Calculated properties

| Compound | Space group | Case | Functional | Remark | Result | observed |
|---|---|---|---|---|---|---|
| alpha-tin selenide | Pnma, #62 | - | r2SCANh | - | calculated Eg 1.27 eV | band gap = 0.9 eV (Pnma, indirect) |
| monoclinic La2NaS4Tl | P2/m, #10 | - | PET-OMat-S (machine-learned potential) | - | enthalpy of formation -1.69 eV atom⁻¹ | - |
| trigonal Ag3FrS2 | P-3m1, #164 | - | vdW-DF2 | doubtful: it relaxed to a cell whose proportions differ from the given one's by over 8% | elastic stiffness constant C13 9.33 GPa; elastic stiffness constant C33 9.89 GPa; elastic stiffness constant C44 8.55 GPa; isotropic Poisson ratio (VRH) 0.296; aggregate compressional wave velocity VP 1.940 km/s; vt (polycrystal) 1.044 km/s | - |
| monoclinic C28H22O2S4 | P21/c, #14 | - | HSE06+D3(BJ) | doubtful: the cell isn't fully relaxed | electron effective mass 3.02 m_0 | - |
| pyrite-type tin dioxide | - | - | GW (G0W0 from r2SCAN) | - | calculated Eg 2.66 eV | SnO2 (P42/mnm): band gap = 3.5 eV (n-type electrode) |
| orthorhombic BrClI2N4Zr4 | Ama2, #40 | - | HSE06+D3 | - | volumetric mass density 4.710 g/cc; mean nearest-neighbour (NN) spacing 2.361 Å; unit-cell edge length a 7.277 Å; lattice constant b 8.171 Å; lattice parameter c 18.74 Å | - |
| tetragonal Al4V5 | I4/mmm, #139 | -1% biaxial strain in the (110) plane | DFT (r2SCAN) | - | unit-cell edge length a 8.661 Å; lattice parameter c 3.342 Å; volumetric mass density 4.804 g/cc; mean nearest-neighbour (NN) spacing 2.576 Å; shortest V–X distance (X in the first shell) 2.546 Å; longest V bond length in the first coordination shell 2.968 Å | - |
| Heusler AlCo2Nb | Fm-3m, #225 | - | DFT-LDA | - | enthalpy of formation -0.46 eV atom⁻¹ | - |
| Na4SrCS | P-6m2 | - | DFT (r2SCAN) | - | volume 23.4 Å³ per atom | - |
| trigonal AgAu3In2Sn3 | P3m1, #156 | - | rev-vdW-DF2 | doubtful: it includes the strain energy of another functional's geometry | enthalpy of formation -0.11 eV atom⁻¹ | - |
| orthorhombic AgMnS4Ti | Imma, #74 | +3% biaxial strain in the (001) plane, other dimensions held | hybrid DFT (HSE06) | - | net magnetic moment μ 0.00 μ_B/atom | - |
| rhombohedral HgMg2Se4Zn | R3m, #160 | - | hybrid DFT (HSE06) | - | calculated Eg 1.54 eV | - |
| monoclinic AsCdI | P21/m, #11 | +1.5% biaxial strain in the (001) plane | r2SCAN+D3(BJ) | - | near-Fermi-level density of states (DOS, window half-width ≈ 0.2 eV) 0.188 states/eV per atom; E_strain 2.100 meV atom⁻¹; half-trace of the in-plane stress tensor (compression negative) 0.644 GPa | - |
| hexagonal GaHf4N2Ni | P-6m2, #187 | - | RPA@r2SCAN | - | enthalpy of formation -1.02 eV atom⁻¹ | - |
| monoclinic Cu2Ni3Sn2 | Cm, #8 | +4.5% shear strain between [100] and [010] | DFT (PBEsol) | - | near-Fermi-level density of states (DOS, window half-width ≈ 0.2 eV) 0.632 states/eV per atom; E_strain 2.307 meV atom⁻¹; shear stress 1.129 GPa | - |
| trigonal Al2Ca3O9Ti | P-3m1, #164 | - | MACE-MPA-0 (machine-learned potential) | - | frequency of the lowest Γ-point optical mode (negative values denote imaginary frequencies) -75.01 cm⁻¹ | - |